Simulation summary

Compound; System; Functional; Remark; Result
non-crystalline Ga-Zn oxide of metal composition Ga:Zn = 5:1; "Ga atom (bonded to 5 O; 3.78 Å from the defect) at an O vacancy (charge +2; the missing O was bonded to 2 Ga and 1 Zn; nearest metals Ga at 1.6 Å, Ga at 2.4 Å, Zn at 2.8 Å, Ga at 3.4 Å and Ga at 3.6 Å)"; r²SCAN; "such values missed their lab check; a learned potential made the glass"; "⁷¹Ga quadrupolar coupling constant C_Q -30.2 MHz; ηQ 0.15"
amorphous In-Ga oxide (In:Ga = 1:5); Ga atom (bonded to 5 O at 1.90 to 1.98 Å), defect-free, quenched sample 5; r2SCAN with semicore states; "such values missed their lab check; a learned potential made the glass"; ⁷¹Ga quadrupolar coupling constant C_Q -12.6 MHz
amorphous Ga2O3; "Ga atom (bonded to 5 O; 2.62 Å from the defect) at interstitial H (charge +1; as a hydroxyl; nearest metals Ga at 2.4 Å, Ga at 2.4 Å, Ga at 2.6 Å, Ga at 2.7 Å and Ga at 3.4 Å)"; LAK on r2SCAN geometries; "such values missed their lab check; a learned potential made the glass"; ⁷¹Ga quadrupolar coupling constant C_Q -23.5 MHz
amorphous Ga-Zn oxide (Ga:Zn = 2:1); Ga atom (bonded to 4 O at 1.83 to 1.87 Å) (the 2nd highest in coupling of 3 such), defect-free, quenched sample 6; r2SCAN with semicore states; "such values missed their lab check; a learned potential made the glass"; ⁷¹Ga quadrupolar coupling constant C_Q -12.6 MHz
amorphous InGaZnO_x (In/Ga/Zn molar ratio 3/2/1); "Ga atom (bonded to 5 O; to 4 O without the defect; 2.63 Å from the defect) at an O vacancy holding two H (charge +2; as one H on metal and a hydroxyl; the missing O was bonded to 3 In and 1 Ga; nearest metals In at 2.1 Å, In at 2.2 Å, Ga at 2.4 Å, In at 2.4 Å and Ga at 3.7 Å)"; HSE06 on r2SCAN geometries; "such values missed their lab check; a learned potential made the glass; the sign means little, as η is near 1"; ⁷¹Ga quadrupolar coupling constant C_Q 9.9 MHz
amorphous InGaZnO_x (In/Ga/Zn molar ratio 2/3/1); Ga atom (bonded to 5 O at 1.84 to 2.11 Å), no defects, quench #5; LAK on r2SCAN geometries; "such values missed their lab check; a learned potential made the glass; the sign means little, as η is near 1"; ⁷¹Ga quadrupolar coupling constant C_Q 6.1 MHz
amorphous InGaZnO_x (In/Ga/Zn molar ratio 1/4/1); "Ga atom (bonded to 5 O; 3.78 Å from the defect) at an O vacancy holding one H (charge -1; as H on metal; the missing O was bonded to 1 In, 1 Ga and 2 Zn; nearest metals Zn at 1.9 Å, Zn at 2.0 Å, Ga at 2.2 Å, In at 2.2 Å and Ga at 3.4 Å)"; r²SCAN; "such values missed their lab check; a learned potential made the glass; metals trap two of the electrons, and in HSE06 such forms are almost never as stable as charge +1; includes a lasting rearrangement of the glass"; "⁷¹Ga quadrupolar coupling constant C_Q 11.9 MHz; ηQ 0.37"
amorphous In-Ga-Zn oxide (In:Ga:Zn = 1:1:2); "Ga atom (with a share of the trapped electrons; neighbours O at 1.90, 1.92 and 1.93 Å; nearest metal Ga at 2.54 Å; 1.48 Å from the defect) at an O vacancy (charge 0; the missing O was bonded to 2 Ga and 1 Zn; nearest metals Ga at 1.5 Å, Ga at 1.7 Å, Zn at 2.0 Å, Zn at 3.5 Å and Ga at 3.6 Å)"; HSE06 on r2SCAN geometries; "such values missed their lab check; a learned potential made the glass"; "⁷¹Ga quadrupolar coupling constant C_Q -23.1 MHz; ηQ 0.36"
non-crystalline In-Ga oxide of metal composition In:Ga = 1:2; Ga atom (bonded to 4 O at 1.79 to 1.87 Å), no defects, quench #4; r2SCAN with semicore states; "such values missed their lab check; a learned potential made the glass"; ⁷¹Ga quadrupolar coupling constant C_Q -20.8 MHz
a-InGaZnO₄ model prepared by cooling at 3 K/ps; Ga atom (bonded to 4 O at 1.81 to 1.88 Å) (the 3rd highest in coupling of 3 such), no defects, quench #6; r2SCAN with semicore states; "such values missed their lab check; a learned potential made the glass"; ⁷¹Ga quadrupolar coupling constant C_Q -16.6 MHz
amorphous InGaZnO_x (In/Ga/Zn molar ratio 1/2/1); "Ga atom (bonded to 4 O; 3.64 Å from the defect) at an O vacancy (charge 0; the missing O was bonded to 1 In and 2 Ga; nearest metals Ga at 1.4 Å, Ga at 1.5 Å, In at 3.3 Å, In at 3.4 Å and Ga at 3.5 Å)"; LAK on r2SCAN geometries; "such values missed their lab check; a learned potential made the glass; includes a lasting rearrangement of the glass"; ⁷¹Ga quadrupolar coupling constant C_Q -23.9 MHz
non-crystalline Ga-Zn oxide of metal composition Ga:Zn = 1:1; "Ga atom (bonded to 5 O; to 4 O without the defect; 3.82 Å from the defect) at interstitial H (charge -1; as H on metal; nearest metals Zn at 1.6 Å, Zn at 2.2 Å, Zn at 2.4 Å, Zn at 2.8 Å and Ga at 2.8 Å)"; HSE06 on r2SCAN geometries; "such values missed their lab check; a learned potential made the glass; usually not the lowest form at this charge; includes a lasting rearrangement of the glass; the sign means little, as η is near 1"; ⁷¹Ga quadrupolar coupling constant C_Q -14.6 MHz
amorphous In-Ga oxide (In:Ga = 1:1); "Ga atom (with a share of the trapped electrons; neighbours O at 1.85, 1.87 and 1.94 Å; nearest metal Ga at 2.45 Å; 1.4 Å from the defect) at an O vacancy (charge 0; the missing O was bonded to 3 Ga; nearest metals Ga at 1.4 Å, Ga at 1.9 Å, Ga at 2.3 Å, In at 3.4 Å and Ga at 3.7 Å)"; LAK on r2SCAN geometries; "such values missed their lab check; a learned potential made the glass"; "⁷¹Ga quadrupolar coupling constant C_Q 14.8 MHz; ηQ 0.70"